Calculated properties

Crystal, Symmetry, experimental value, Method, Remark, Result
Na₂CO₃, "Pmmn, No. 59", Na2CO3 (α): formation enthalpy = -1130.7 kJ/mol (298 K), r²SCAN, -, formation enthalpy -1.86 eV/atom
pyrite-type RuTe₂, -, -, r²SCAN, -, magnetization M 0.00 μB/atom
Tl2CaF4, I4/mmm, -, r²SCAN, -, mean atomic volume 19.1 Å³/atom
NaBaGe₃Te, "Cmcm, No. 63", -, r2SCAN+rVV10, -, magnetization M 0.00 μB/atom
LiCdInS2, R3m, -, r²SCAN, without LO-TO splitting, highest-frequency Γ mode without LO–TO splitting 302 cm^-1
CaMgSn₂O₆, "R3̄, No. 148", -, HSE06, -, calculated minimum direct energy gap 4.67 eV
LaRe₂Ga₂C, "P4/mmm, No. 123", -, r²SCAN, -, mean atomic volume 16.5 Å³/atom
Cs₃TlF₄, "Pm3̄m, No. 221", -, r²SCAN, -, effective mass of electrons 0.79 m_e
YScCl3, C2/m, -, r2SCAN+rVV10, -, mean atomic volume 24.2 Å³/atom
BaCdTi₂O₆, "R3, No. 146", -, HSE06, -, calculated minimum direct energy gap 4.04 eV
Lu₂O₂ClF, "P4/nmm, No. 129", -, optB86b-vdW, -, volumetric mass density 8.42 g/cm^3
Li₂WO₅H₂, "P1, No. 1", -, "a learned potential, harmonic, on a structure that the potential relaxed and DFT didn't", -, "MLIP-predicted lowest ω_opt(Γ) (< 0 if imaginary) 92 cm^-1; highest Γ-point phonon frequency without LO-TO splitting (machine-learning potential) 3786 cm^-1; lowest vibrational wavenumber among modes that double the unit cell (machine-learned force field, negative when imaginary) 25 cm^-1; imaginary soft-mode frequency from an ML potential (most negative value, 0 if none) 0 cm^-1; maximum phonon frequency (machine-learning potential) 3794 cm^-1; mean phonon frequency ⟨ω⟩ (MLIP) 654 cm^-1"
YbGa₃, "P6₃/mmc, No. 194", -, r²SCAN, -, "r2SCAN square-wire resistivity ρ (w = 8 nm, T = 300 K) 22.5 micro-ohm cm"
RbZnSb₂, "P2₁/c, No. 14", -, r²SCAN, -, mean atomic volume 35.0 Å³/atom
ScCl2, P-3m1, -, r2SCAN+rVV10, -, magnetization M 0.00 μB/atom
ThH2Br2, P-3m1, -, PBEsol's harmonic phonons, -, signed band gap ZPR at fixed lattice parameters -244 meV; ΔEg(300 K) at fixed lattice parameters -453 meV